Computed values

Sr2MgAu3Al4 (No. 115), neutral Au_{Al} (site 2 of 3), 30-atom supercell, referenced to the pure elements by DFT-r2SCAN -> formation energy 0.55 eV
TiNbGaC (No. 186), neutral Ti_{Nb}, 32-atom supercell, referenced to the pure elements by DFT-PBEsol -> formation energy -0.36 eV
SrLaIn (No. 194), neutral La_{In}, 36-atom supercell, referenced to the pure elements by r2SCAN+rVV10 -> formation energy 3.04 eV
Sc3Bi2Se (No. 12), neutral v_{Bi} (site 3 of 3), 36-atom supercell, referenced to the pure elements by MACE-MPA-0 (machine-learned potential) -> formation energy 2.32 eV
SrLa2Ag2Al7 (No. 12), neutral H_{i}, 36-atom supercell, referenced to the pure elements by DFT-HSE06 (remark: doubtful: it includes the strain energy of another functional's geometry) -> formation energy 0.07 eV
LaHfCo10 (No. 47), neutral v_{Co} (site 3 of 5), 24-atom supercell, referenced to the pure elements by DFT-r2SCAN -> formation energy 1.45 eV
PtPbAsO6 (No. 149), neutral Pt_{i}, 27-atom supercell, referenced to the pure elements by r2SCAN+rVV10 -> formation energy 2.54 eV
BaTi2AlO6 (No. 8), neutral v_{Ti} (6-fold site), 30-atom supercell, referenced to the pure elements by SevenNet-0 (machine-learned potential) (remark: doubtful: the cell, or its vacuum, may be too small for this result) -> formation energy 4.43 eV
Mg3Pb5S8 (No. 38), neutral v_{S} (site 6 of 6), 32-atom supercell, referenced to the pure elements by PET-OMAD-S (machine-learned potential) -> formation energy 2.50 eV
Ti3RhZn2 (No. 99), neutral C_{i}, 24-atom supercell, referenced to the pure elements by BEEF-vdW -> formation energy -0.04 eV
In3Ga5As8 (No. 42), neutral v_{As} (next to 4 Ga), 32-atom supercell, referenced to the pure elements by r2SCAN+D3(BJ)-ATM+SOC (remark: doubtful: it includes the strain energy of another functional's geometry) -> formation energy 3.65 eV
V2WB6 (P6/mmm), neutral B vacancy, 27-atom cell, from the pure elements by SevenNet-0 (machine-learned potential) -> formation energy 0.13 eV
TiMo3Te8 (No. 25), neutral Mo_{Te} (site 4 of 4), 24-atom supercell, referenced to the pure elements by r2SCAN+rVV10 -> formation energy 4.21 eV
CaSn4Se5 (No. 71), neutral v_{Sn} (site 2 of 2), 30-atom supercell, referenced to the pure elements by r2SCAN+rVV10 -> formation energy 0.74 eV
Hf5Sb3 (No. 69), neutral v_{Hf} (11-fold site), hafnium-rich, 32 atoms/cell by PET-OMAD-S (machine-learned potential) -> formation energy 1.84 eV
Co3Cu3Te8 (No. 166), neutral v_{Co}, 28-atom supercell, referenced to the pure elements by DFT (LDA) (remark: doubtful: it includes the strain energy of another functional's geometry) -> formation energy 1.10 eV
BN (F-43m), neutral B vacancy, 54-atom cell, B-rich by DFT-r2SCAN -> formation energy 7.91 eV
Sc3AgAl3Ge2 (No. 157), neutral Al_{Sc}, 27-atom supercell, referenced to the pure elements by r2SCAN+SOC -> formation energy 2.40 eV
Sb4SSeTe4 (No. 160), neutral S_{Se}, 40-atom supercell, referenced to the pure elements by DFT (LDA) -> formation energy -0.02 eV
In2Ga3As4Sb (No. 119), neutral Sb_{Ga} (site 2 of 2), 30-atom supercell, referenced to the pure elements by MACE-MPA-0 (machine-learned potential) -> formation energy 1.52 eV
La2Co3NiSi4 (No. 115), neutral v_{Co} (site 1 of 3), 30-atom supercell, referenced to the pure elements by DFT-r2SCAN (remark: doubtful) -> formation energy 1.57 eV
Mg4SnSiO8 (No. 12), neutral v_{O} (next to 3 Mg and 1 Si), 28-atom supercell, referenced to the pure elements by DFT-PBEsol -> formation energy 6.25 eV
ScNiNO (No. 47), neutral O_{i}, 32-atom supercell, referenced to the pure elements by DFT-PBEsol -> formation energy 0.34 eV
HgBiAs (P3m1), neutral Bi-on-As antisite, 27-atom cell, from the pure elements by DFT-r2SCAN -> formation energy 0.12 eV